Simulation summary

According to r2SCAN meta-GGA, Ra3EuTa2O9 [P-3m1] has a size of the spin moment per europium atom with spin-orbit interaction included of 6.47 μB and a total ms (with SOC) of 6.95 μB per formula unit.